* B2 Fe1 Ir1 Y1 [I-4m2, no. 119]: PBEsol energy of formation -0.61 eV/atom
* C7Si [P-4m2]: LAK energy of formation 0.31 eV/atom
* Mo3 S8 V1 [Cmcm, no. 63]: MS-PBEl (remark: doubtful: it includes the strain energy of another functional's geometry) energy of formation -0.77 eV/atom
* C1 Hf1 Nb1 Si1 [R3m, no. 160]: PBEsol energy of formation -0.63 eV/atom
* RbCaRhF6 [F-43m]: PBEsol energy of formation -2.52 eV/atom
* Ge1 Si3 Te4 Ti2 Zr2 [C2, no. 5]: rev-vdW-DF2 (remark: doubtful: it includes the strain energy of another functional's geometry) energy of formation -0.71 eV/atom
* BaSr3La2O6 [C2]: r2SCAN (remark: doubtful: it includes the strain energy of another functional's geometry) energy of formation -2.96 eV/atom
* Co3 Mn4 Pt1 [P4/mmm, no. 123]: OFR2 (remark: doubtful: it includes the strain energy of another functional's geometry) energy of formation -0.17 eV/atom